At the EAM (force field) level, Mo<sub>4</sub>W<sub>3</sub> [R3m, No. 160] (+0.75% uniaxial strain along [0001]) shows a strain-induced change in total energy of 0.925 meV per atom and a uniaxial stress (tension positive) of 2.476 GPa. At the PBEsol level, AgCo [P-6m2, No. 187] (-1% biaxial strain in the (11-20) plane) (remark: doubtful) shows a strain-induced change in total energy of 2.227 meV per atom.